Computed values

With r²SCAN+D3(BJ), we obtain for ordered Zn0.5Cd0.5SiGeO5 (C2) (remark: doubtful: it includes the strain energy of another functional's geometry) an energy of mixing ΔE_mix (reference states: CdSiGeO5 and ZnSiGeO5, both in space group C2/c) of 32.41 meV/atom.